| compound | system | method | Si-S distance (center to ligand) [Å] | S-Si-S angle [degrees] |
|---|---|---|---|---|
| gaseous Si(SH)3 | name: tris(sulfanyl)silicon | ωB97X-D3(BJ) | 2.128 | 108 |